First-principles data

Task: estimate the rev-vdW-DF2 result for r-TiAl2.
Answer: energy of a Cmmm structure above this one 0.003 eV/atom